According to DFT-r2SCAN, NaIn3P2Te2 (P-4m2) (-2% biaxial strain in the (001) plane) has a volume of 30.7 Å³/atom.
According to MACE-MPA-0 (machine-learned potential), Na₂ScF₅ (Immm) (at 6 GPa) has a volume of 13.6 Å³/atom.